Calculated properties

formula	case	functional	mag. moment on the MoS (atomic spheres, 131.94 fs) [Bohr magnetons]	mag. moment on the MoS (atomic spheres, 166.96 fs) [Bohr magnetons]	mag. moment on the MoS (atomic spheres, 208.21 fs) [Bohr magnetons]
molybdenum (110) (clean starting surface, added sulfur coverage 4.8 nm⁻²)	recoil ejection of MoS from the surface, kick along the outward normal to the group MoS as a whole with ligands that it shared with its neighbours, which has 10 Mo-Mo, 1 Mo-S and 2 S-Mo bonds to the surface and whose Mo lies 1.74 Å below the highest atom, 0.84 nm² cell at 0 K, one trajectory after a recoil of 11.47 eV	r²SCAN molecular dynamics	2.80	3.16	3.08